First-principles data

Na₂PdCl₆ (P2₁/c) by HSE06 → computed band gap 2.73 eV
Yb₄Mg₄Fe₃H₂₂ (P4̄3m) by HSE06 → computed band gap 1.92 eV
ZnVP2O7 (P-1) by HSE06 → computed band gap 3.18 eV
Na₆CuCl₈ (I4/mmm) by HSE06 → computed band gap 2.48 eV
Cs₂KGaP₂ (Ibam) by HSE06 → computed band gap 1.81 eV
CeEuCoH6 (F-43m) by HSE06 → computed band gap 0.77 eV
Al₃O₃N (R3̄m) by HSE06 → computed band gap 5.86 eV
BaSrInSbO₆ (F4̄3m) by r2SCAN → computed band gap 1.93 eV
EuY(BO3)2 (R-3) by HSE06 → computed band gap 3.02 eV
KSrNpO₄ (I4mm) by HSE06 → computed band gap 2.63 eV
Tl5Ce2F12 (C2/m) by HSE06 → computed band gap 0.19 eV
C₂₃H₃₀O₉ (P1) by r²SCAN+rVV10 → computed band gap 4.04 eV
LaInO₃ (P2₁/m) by HSE06 → computed band gap 3.82 eV
CdBeTe₂ (Pmn2₁) by HSE06 → computed band gap 2.30 eV
C₈H₉BrN₂O (P2₁) by HSE06 → computed band gap 4.67 eV
SrTiO₃ (P2₁/m) by HSE06 → computed band gap 5.79 eV [experiment: SrTiO3 (Pm-3m): band gap 3.2 eV (298 K)]
SrCa2PbS4 (Imma) by r²SCAN+rVV10 → computed band gap 2.67 eV
La₃MoO₇ (Pmn2₁) by HSE06 → computed band gap 1.60 eV
K₂LiSbS₄ (I4̄2m) by r²SCAN+rVV10 → computed band gap 2.77 eV
Cs₃LaNp₂Se₆ (C2/m) by HSE06 → computed band gap 1.63 eV
K₂TlBiCl₆ (R3) by HSE06 → computed band gap 3.92 eV
BaCaAs₂ (P6̄m2) by HSE06 → computed band gap 0.53 eV
C₁₂H₂₆N₆O₈ (P1̄) by HSE06 → computed band gap 6.58 eV
TlTiSnCl₆ (C2/c) by HSE06 → computed band gap 2.52 eV